{"formula": "monoclinic Ca5CrN5", "sg": "C2/m, monoclinic", "xc": "DFT-r2SCAN", "shortest Cr–N bond length [Å]": 1.72, "shortest Ca–N bond length [Å]": 2.33}